DFT results

## bare W(110) vs. amorphous Si3N4 (4.3 nm⁻² NH2, 4.3 nm⁻² NH), initial uptake of Mo(CO)6 after the inhibitor thiophene (100 Pa; a layer with a one-molecule gap in each cell wherever it stays), precursor partial pressure 10 Pa
transition-state theory on r²SCAN+rVV10 (no better than guessing on published processes) results
remark: this method missed its lab check on sticking probabilities; first steps on ideal surfaces, not a film's selectivity; one patch of a glass that a learned potential made; the slab has a lower form; this approach missed its lab check on selectivity; uptake on W(110) may be too high
log10 uptake rate on W(110) minus log10 uptake rate on Si3N4 at 150 °C: 11.8
log10 uptake rate on W(110) minus log10 uptake rate on Si3N4 at 250 °C: 10.3
log10 uptake rate on W(110) minus log10 uptake rate on Si3N4 at 350 °C: 9.3

## otherwise H-covered Ge(110), band of the antisymmetric P-H stretch of PH2 bonded to Ge (one mode per cell) at the reacting site after the step PH3(g) → PH2* + H* (at two bonded surface atoms (bare Ge and bare Ge)), 1.4 nm² cell
r²SCAN+rVV10 results
remark: not checked against measurements; this method's intensities are noisy on Si and Ge, and weak ones by twofold or more; the product may have lower forms
infrared intensity per cell for polarization perpendicular to the surface: 0.0 km/mol